First-principles data

GGA-PBEsol gives CdNa2Br4 (Cmmm) a modulus of rigidity (Hill average) of 9.05 GPa, a polycrystalline Young's modulus (Hill) of 22.69 GPa, a median of the energy distribution of optical transitions of 7.777 eV, a ν_VRH of 0.254 and a longitudinal sound speed in the polycrystalline material of 2.646 km/s.